DFT results

At the DFT-HSE06 level, the (101) Ba3Mg2 surface (space group P4/mmm) (8.4 Å thick layer) (remark: doubtful: it includes the strain energy of another functional's geometry) shows a surface formation energy of 0.5 J/m2.